rMS-RPBEl predicts that a neutral B interstitial in BaSrCa2Pt in P4/mmm (30-atom cell) has a N(E) within ~0.4 eV of EF of 0.803 states/eV per atom.
r2SCAN+D3(BJ) gives Ti substituting for V in NiV2Se6 in C2/m (1 in 6) a N(E) within ~0.4 eV of EF of 0.320 states/eV per atom.